Simulation summary

crystal & symmetry & case & method & E_vac − EF [eV] \\
\hline
La2Sc2Sn2O & I4/mmm & (101) face, La termination above Sn & r2SCAN & 2.67 \\
LaPt5 & P6/mmm & (10-10) face, LaPt termination above Pt & r2SCAN & 3.50 \\